{"formula": "zinc-blende GaAs", "sg": "F-43m", "case": "Cr on Ga's site, charge 0, spin 3/2, about C3v symmetry, nucleus: Ga with 4 As at 2.44 to 2.45 Å, 4.1 Å from the atom with the most spin, mean of 3 alike", "xc": "r2SCAN on HSE06 geometries", "remark": "the isotropic part lacks core polarization; in a test radical the isotropic part was over 25% off the all-electron value", "A_iso(⁶⁹Ga) [MHz]": 48.9, "b(⁶⁹Ga) (axial hf term, A∥ = a + 2b) [MHz]": 1.78}
{"formula": "β-Ga2O3", "sg": "C2/m", "case": "Fe on Ga's site next to Li on Ga's site, charge -1, spin 2, on the Ga site with 4 O at a mean 1.84 Å and the Ga site with 6 O at a mean 2.00 Å, about C1 symmetry, nucleus: Ga with 6 O at 1.93 to 2.07 Å, 3.03 Å from the atom with the most spin", "xc": "hybrid DFT (HSE06)", "remark": "the isotropic part lacks core polarization", "A_iso(⁶⁹Ga) [MHz]": 14.3, "b(⁶⁹Ga) (axial hf term, A∥ = a + 2b) [MHz]": 1.38}
{"formula": "wurtzite GaN", "sg": "P63mc, No. 186", "case": "pair made of a Ca-on-Ga substitution and a Mg-on-Ga substitution, charge 0, spin 1, about C1 symmetry, nucleus: Ga with 4 N at 1.92 to 1.96 Å, 4.02 Å from the atom with the most spin", "xc": "PBEsol on HSE06 geometries", "remark": "the isotropic part lacks core polarization", "A_iso(⁶⁹Ga) [MHz]": -26.4, "b(⁶⁹Ga) (axial hf term, A∥ = a + 2b) [MHz]": 1.08}
{"formula": "monoclinic GaInO4Zn", "sg": "P2/m, No. 10", "case": "Rh-on-Ga substitution, Ga and Zn ordered in rows, charge 0, spin 1, about Cs symmetry, nucleus: Ga with 5 O at 1.87 to 2.19 Å, 3.35 Å from the atom with the most spin, mean of 2 alike", "xc": "hybrid DFT (HSE06)", "remark": "the isotropic part lacks core polarization", "A_iso(⁶⁹Ga) [MHz]": 20.6, "b(⁶⁹Ga) (axial hf term, A∥ = a + 2b) [MHz]": 1.61}
{"formula": "zinc-blende GaP", "sg": "F-43m", "case": "O on P's site next to Si on Ga's site, charge -1, spin 1/2, about C1 symmetry, nucleus: Ga with 3 P at 2.42 to 2.57 Å and 1 Ga at 2.81 Å, 2.81 Å from the atom with the most spin", "xc": "hybrid DFT (HSE06)", "remark": "this charge is never the stable one; the isotropic part lacks core polarization", "A_iso(⁶⁹Ga) [MHz]": 2174, "b(⁶⁹Ga) (axial hf term, A∥ = a + 2b) [MHz]": 19.0}
{"formula": "cubic InP", "sg": "F-43m, No. 216", "case": "Ga-on-P substitution, charge -1, spin 1/2, about C1 symmetry, nucleus: Ga with 4 In at 2.52 to 2.68 Å, part of the defect and with the most spin", "xc": "PBEsol on HSE06 geometries", "remark": "the isotropic part lacks core polarization", "A_iso(⁶⁹Ga) [MHz]": -6.22, "b(⁶⁹Ga) (axial hf term, A∥ = a + 2b) [MHz]": 71.1}